Calculated properties

Compound, Method, Remark, d-band center of surface-layer Ta relative to the Fermi level [eV]
Ta(110) with 25% of its top-layer atoms replaced by Al, r2SCAN+rVV10, the added element's arrangement is assumed, 1.15